Computed values

zincblende cobalt(II) oxide (F-43m, no. 216) was studied in r²SCAN+U, where its formation energy equals -1.23 eV per atom. When CoO (cubic, Fm-3m) is measured, the formation enthalpy is -237.9 kJ/mol (298.15 K).